Simulation summary

According to PBE, Sr2ZrRuO6 [P4/mmm] (at 8 GPa) (remark: doubtful) has a magnetization M of 0.15 μB per atom.
At the LDA level, Hf2Zr2Ti3N7 [R3m] shows a volume per atom of 10.4 Å3/atom.